Simulation summary

amorphous In-Ga-Zn oxide (In:Ga:Zn = 2:1:3), Ga atom (bonded to 5 O; 3.45 Å from the defect) at an O vacancy with one H 3.7 Å away (charge +1; as H on metal; the missing O was bonded to 3 In and 2 Zn; the metals nearest to the vacant site are Zn at 2.2 Å, In at 2.2 Å, In at 2.3 Å, In at 2.5 Å and Zn at 2.5 Å) / r²SCAN (remark: such values missed their lab check; a learned potential made the glass) / nuclear quadrupole coupling constant C_Q of ⁷¹Ga: -20.2 MHz / electric field gradient asymmetry parameter: 0.68
beta-Ga2O3, Be incorporated on the Ga sublattice adjacent to an interstitial Li atom, +1 charge state, spin-1/2, at the Ga site with 4 O neighbors at an average distance of 1.84 Å, near-Cs symmetry / DD-PBE0 on HSE06 geometries / total net spin on beryllium atoms: 0.00 electrons / total net spin on gallium atoms: -0.01 electrons / total net spin on lithium atoms: 0.00 electrons / total net spin on oxygen atoms: 1.02 electrons
α-SiO2 (cristobalite) (101) functionalized with 4.9 OCH3 groups per nm², etch step (*O)3Si(OCH3) + HF(g) + NH3(g) → (*O)3SiF + CH3OH(g) + NH3(g) (HF replacing OCH3, with NH3 as the proton's relay), lateral cell size: 1.63 nm² / HSE06-D3(BJ)//r²SCAN+rVV10 (remark: r2SCAN+rVV10 missed its lab check on barriers; the saddle covers only part of the step) / barrier height ΔE‡ above the adsorbed pre-reaction complex: 0.55 eV / ΔE‡ measured from the separated reactants: -0.49 eV / reverse activation energy relative to the adsorbed products: 0.53 eV / overall energy barrier (largest increase from any state to a subsequent one, including desorption): 0.81 eV
diffusion of Ge along the Cu(111)–TaN(0001) coincidence boundary, with Ta-terminated WC-type TaN, 4:3 heterointerface supercell, azimuthal angle 30°, misfit strain of -0.6% and -0.6% accommodated in TaN / RPBE (remark: the same calculation in r2SCAN missed its lab check; an idealized interface; may depend on the cell's width) / Ge interstitial/interstitialcy migration energy, [-101] direction: 0.19 eV / Ge interstitial/interstitialcy migration energy, [1-21] direction: 0.19 eV
BCl3 on 1 ML Cl-capped Ge(111) (one Cl atop each top Ge), molecular adsorption, coverage 0.80 nm⁻² / r²SCAN+rVV10 / Bader net charge on the adsorbed molecule or its fragments: 0.01 e / adsorbate-induced shift of the vacuum level: 0.00 eV
dissociation of adsorbed Si3H8 into adsorbed SiH3SiH2 and SiH3 on Co/Si-terminated CoSi(100) with 0.6 1,4-diisopropyl-1,4-diazabutadiene (iPr-dad) per nm² already adsorbed, 1.56 nm² cell, iPr-dad: 1,4-diisopropyl-1,4-diazabutadiene / RPBE//rev-vdW-DF2 (remark: not checked against measurements; an adsorbate has partly split; an adsorbed state may be short-lived; it may split as it lands) / reaction energy with each species adsorbed separately: -0.55 eV
zinc blende GaAs, Os incorporated on the Ga sublattice, charge 0, spin 1/2, about C3v symmetry, nucleus: Ga with 4 As at 2.45 Å, 8.09 Å from the atom with the most spin, mean of 3 alike / r²SCAN on HSE06 geometries (remark: sensitive to the k-mesh) / Voronoi spin population of the atom: 0.006 electrons
the reaction Ru(C2H5)Cp(CO)2* → Ru(CH3CH)Cp(CO)2* + H* on Ru(0001) precovered with 7.5 CO per nm², 1.59 nm² cell / harmonic transition-state theory on RPBE//rev-vdW-DF2 (remark: may be too fast, as any rise to the separated fragments isn't counted; the reactant is unbound in this method, so this means little) / log10 kf(200 °C) in s⁻¹: 8.4 / log10 kf(300 °C) in s⁻¹: 9.2 / log10 kf(400 °C) in s⁻¹: 9.7
the second transition state in the aqueous cleavage of the Si-H bond of Si(OH)3-H by OH⁻ with N(CH3)4⁺, 3 further explicit waters, etchant at 1 mol/L, its parts already together, associative path; at this point: Si-H breaks and H transfer / B3LYP-D4/C-PCM / Si-H bond distance (bond to the leaving group): 2.308 angstrom / imaginary-mode frequency νi (magnitude): 366 1/cm
the reaction AlH3F* + RuF4* → RuHF4* + AlH2F* on Al/Ru-terminated RuAl(110) / r²SCAN+rVV10//rev-vdW-DF2 (remark: this method puts whole depositions too far uphill; the energy of spin polarization is rev-vdW-DF2's; the slab's lower magnetic state isn't used) / reaction energy with each species adsorbed separately: -0.39 eV
amorphous oxide of Ga and Zn in the atomic ratio 2:1, O atom (bonded to 3 Ga and 1 Zn at 1.90 to 2.05 Å), pristine structure from quench run 4 / LAK on r²SCAN geometries (remark: such values missed their lab check; a learned potential made the glass) / oxygen-17 quadrupolar coupling C_Q: 1.95 MHz
adsorbed Al(CH3)2Cl on CoAl(110) (mixed Al/Co termination, PF3 precoverage 3.3 nm⁻²), periodic surface cell of 0.91 square nanometres / rev-vdW-DF2 (remark: an adsorbate has partly split) / net adsorbate charge (Bader partitioning of the electron density): 0.03 e / Δφ on adsorption: -0.18 eV / maximum harmonic vibrational wavenumber of the adsorbate: 3047 1/cm
ZrSiO4 in I41/amd, Al on Si's site, charge 0, spin 1/2, about Cs symmetry, nucleus: Zr with 8 O at 2.07 to 2.30 Å, 2.22 Å from the atom with the most spin / HSE (remark: a lower, rearranged state exists; the sign means little, as η is near 1) / CQ(⁹¹Zr): -14.7 MHz / asymmetry parameter η: 1
monoclinic HfO2 in P21/c, #14, Al incorporated on the Hf sublattice adjacent to an interstitial Cu atom, charge +1, spin 1/2, about C1 symmetry, nucleus: Hf with 7 O at 2.04 to 2.22 Å, 3.88 Å from the atom with the most spin / DD-PBE0 on HSE06 geometries (remark: hardly checked against measurements for such a metal; the isotropic part lacks core polarization) / ¹⁷⁷Hf Fermi contact hyperfine interaction: 3.12 MHz / axial part (A∥ − A_iso)/2 of the ¹⁷⁷Hf hyperfine tensor: 0.76 MHz
a free-standing (001) film of 6 cation layers cut from polar orthorhombic (Pca21) ZrO2, polar axis c, 1×2 cell, with 2 × (OH⁻ added on the positive face and H⁺ added on the negative face), doped with 1 Hf for Zr per 53 Å² cell, dopants in the middle layers / PBEsol on r²SCAN+rVV10 geometries (remark: not checked against measurements) / solution energy (taking up monoclinic HfO2 and giving off monoclinic ZrO2): 0.009 eV per Hf
stibnite Sb2S3 in Pnma, #62, Cr incorporated on the Sb sublattice, 4c Wyckoff site, 5 S neighbors, mean distance 2.70 Å / HSE (remark: this method missed its lab check) / most positive stable charge: 0.00 e
Co(iPr-amd)2 adsorbed on Si-terminated CoSi2(111) precovered with 6.1 Co per nm², 1.49 nm² cell, iPr-amd: N,N'-diisopropylacetamidinate / rev-vdW-DF2 (remark: this method missed its lab check on clean surfaces; the program warned about an electronic state; it binds differently on the clean surface) / adsorption energy penalty vs. the clean surface (positive = weaker binding): -1.24 eV
trigonal W2C in P-31m, #162, Sn incorporated on the W sublattice, chemical potentials bounded by the elemental phases or spontaneous vacancy formation, competing compounds not considered / RPBE on r²SCAN geometries (remark: not checked against measurements) / defect formation energy of dissolved Sn, W-rich chemical potentials, bulk Sn reference: 3.36 eV / defect formation energy of dissolved Sn, C-rich chemical potentials, bulk Sn reference: 3.31 eV
N dopant at the O site of amorphous In-Zn-O with cation ratio In:Zn = 1:2, O site, original bond lengths Zn–O 1.94 Å, In–O 2.17 Å, In–O 2.17 Å, Zn–O 2.32 Å / DD-PBE0 (remark: a learned potential made the glass; not checked against measurements, and a related check on crystals missed; one site in one model; includes a lasting rearrangement of the glass) / transition level ε(+/-) measured down from the CBM: 0.97 eV / transition level ε(+/-) measured from the VBM: 1.81 eV
acetic acid adsorbed on AlN(0001), with OH on three in four of the top Al atoms and H2O on the rest, coverage 1.00 per nm², reacted: split into C2H3O2 (on Al) and H (on O), 1 O-H bond opened / ωB97M-V//r²SCAN+rVV10 (remark: not checked against measurements; the slab has an unscreened polarization field; the surface is metastable, as it has a lower form; other products may be lower) / adsorption energy with surface reaction, referenced to the gas-phase molecule (exothermic negative): -0.88 eV
bixbyite In2O3 in Ia-3, As on O's site, net spin 1 μB at charge +4 and 0 μB at charge +3 / HSE (remark: it has rearranged away from the named sites; one charge is never the lowest (negative U); such values missed their lab check) / structural relaxation energy of the q = +4 state from the atomic positions of the q = +3 state: 0.95 eV / SHR in charge state +4, from the geometry of charge state +3: 47 / ħω_eff, charge state q = +4, along the +4/+3 configuration coordinate: 17 meV / structural relaxation energy of the q = +3 state from the atomic positions of the q = +4 state: 0.95 eV / SHR in charge state +3, from the geometry of charge state +4: 43 / ħω_eff, charge state q = +3, along the +4/+3 configuration coordinate: 18 meV
cubic Si in Fd-3m, #227, Mn on Si's site at the 30° Shockley partial, Burgers vector 1/6⟨112⟩, line along ⟨110⟩, glide plane (111), core structure: glide set, with its core atoms paired along the line, one defect per 15.4 Å of line / r²SCAN / nearest-neighbor distance of Mn in bulk, q = 0: 2.41 angstrom / net charge on the manganese atom from Löwdin population analysis, for the bulk defect with total charge 0: 0.85 e / local magnetic moment of Mn in the bulk host, charge state 0 (Hirshfeld partitioning): 3.49 Bohr magnetons / relaxation volume in the bulk, charge state 0: 2.8 Å3
amorphous oxide of In and Ga in the atomic ratio 2:1, O atom (neighbours Ga at 1.90 Å (which has 5 O), Ga at 1.91 Å (4 O), In at 2.25 Å (6 O), In at 2.43 Å (6 O); 3.97 Å from the defect) at an O vacancy (charge +2; the missing O was bonded to 1 In and 2 Ga; nearest metals Ga at 2.1 Å, In at 2.4 Å, Ga at 2.6 Å, In at 3.3 Å and In at 3.3 Å) / r²SCAN with half a core hole (remark: such values missed their lab check; a learned potential made the glass) / O K-edge absorption onset shift relative to the same atom without the defect: 0.44 eV / O K-edge NEXAFS centroid shift referenced to the same atom without the defect: 0.05 eV
an extra Ir atom in amorphous Hf2Si2O5N2, charge +1, mean over cells / r²SCAN+rVV10 on r²SCAN geometries (remark: not checked against measurements; a learned potential made the glass; a lower path may be missing) / migration barrier over 10 Å from the lowest-energy site: 3.17 eV
Cl-doped 2H-MoSe2 (P63/mmc) with 1.56% of Se sites substituted (5.0×10²⁰ cm⁻³), bulk, supercell with neutral dopants, fixed undoped r2SCAN+rVV10 lattice, Wyckoff site symmetry 3m, spin-orbit coupling omitted / TASK on r²SCAN+rVV10 geometries (remark: not checked against measurements; another form is close in energy, and other methods may prefer it; its carriers are neither clearly free nor bound) / magnetic moment per dopant atom: 0.97 Bohr magnetons / spin magnetic moment at the Cl site: 0.03 Bohr magnetons / magnetic moment on the atoms neighboring Cl: 0.96 Bohr magnetons
V_O near the interface of orthorhombic HfO2 with its (100) face on amorphous SiO2, 5.0 Å into the amorphous SiO2 from interface 1, total charge 0, reaction: Si-Si + H2 → Si-H + H-Si / r²SCAN + transition-state theory with a kT/h prefactor (remark: one path at one site in one model; may include a change elsewhere in the stack; not checked against measurements) / order of magnitude, log10(k/s⁻¹), of the forward rate with zero-point vibrational energy correction at 125 °C: -13.4 / order of magnitude, log10(k/s⁻¹), of the forward rate with zero-point vibrational energy correction at 400 °C: -2.4 / log10 of the ZPE-corrected reverse rate constant in s⁻¹ at 125 °C: -21.6 / log10 of the ZPE-corrected reverse rate constant in s⁻¹ at 400 °C: -7.3
amorphous InGaZnO4, reaction In-O + HF → In-F + H-O of one molecule with one In-O bond, at one 2.26 Å bond picked as typical, with the attacked In bonded to 6 O, and the leaving O to 2 Zn and 2 In at angles of 90°, 99° and 132° to the bond / PBE0-D3(BJ) on r²SCAN+rVV10 geometries (remark: the same calculation in r2SCAN+rVV10 missed its lab check on reaction energies; a learned potential made the glass; other bonds change too; the search is unsure in glasses with a metal; the molecule falls apart with no barrier) / ΔEr with respect to the isolated gas molecule and the empty glass host (exothermic if < 0): 0.34 eV
one Ag adatom on strained Cu(110) (εxx = εyy = +3%) / GGA-PBEsol (remark: not checked against measurements) / hopping diffusion barrier E_hop along the lowest-barrier direction: 0.271 eV / Ea for hopping along the second-fastest diffusion direction: 1.058 eV / surface exchange barrier: 0.501 eV
adsorbate-free W(110), band of the symmetric W-O stretch of O bonded to Mo and two W (mixed with the Mo-O stretch of O bonded to Mo and two W; one mode per cell) at the reacting site before the step MoO2Cl* → MoO2* + Cl* (earlier: MoO2Cl2 dissociates at its bond to Cl), slab model with a cell area of 1.1 nm² / GGA-PBEsol (remark: other bonds also changed, which the equation doesn't show) / d_avg of the bonds involved in the stretching mode: 2.068 angstrom
amorphous oxide of Ga and Zn in the atomic ratio 1:2, O atom (bonded to 2 Ga and 1 Zn; to 2 Ga and 2 Zn without the defect; 2.97 Å from the defect) at an O vacancy (charge 0; the missing O was bonded to 3 Ga and 1 Zn; nearest metals Ga at 1.6 Å, Ga at 1.7 Å, Ga at 2.1 Å, Zn at 2.4 Å and Ga at 3.1 Å) / r²SCAN (remark: such values missed their lab check; a learned potential made the glass) / oxygen-17 quadrupolar coupling C_Q: 5.00 MHz / electric field gradient asymmetry parameter: 0.23
the reaction Cu(hfac)(cod)* → Cu(hfac)* + cod* on Al-terminated θ-CuAl2(001) precovered with 3.8 C2H5 per nm², 1.83 nm² cell, cod: 1,5-cyclooctadiene, hfac: hexafluoroacetylacetonate / r²SCAN+rVV10//rev-vdW-DF2 (remark: the same calculation in rev-vdW-DF2 missed its lab check on clean surfaces' barriers; the surface itself rearranges; the layer rearranges into a higher form than its reference, and a lower one may exist; further bonds break past the saddle) / saddle-point energy with respect to the gaseous reactant: -2.17 eV
(100) slab in vacuum with 7 cation layers cleaved from bulk rock-salt MgO (space group Fm-3m), bare 3×3 supercell of 79 Å² with 1 Ba substituting for Mg, dopants in the surface cation layer / r²SCAN+rVV10 (remark: not checked against measurements) / average ECN of Ba: 4.0 / mean Ba bond distance: 2.505 angstrom / ⟨q_Bader⟩ of Ba: 1.49 e / average bond vector change in regions remote from the dopants: 0.00 angstrom